First-principles data

crystal  space group  case  method  remark  isotropic ¹¹⁹Sn hyperfine coupling constant A_iso [MHz]  anisotropic ¹¹⁹Sn hyperfine coupling constant b (A∥ = a + 2b) [MHz]
rutile SnO2  P42/mnm  Rh on Sn's site, charge +1, spin 1, about D2h symmetry, nucleus: Sn with 6 O at 2.06 to 2.08 Å, 5.87 Å from the atom with the most spin, mean of 4 alike  r2SCAN on HSE06 geometries  the isotropic part lacks core polarization  4.82  -0.45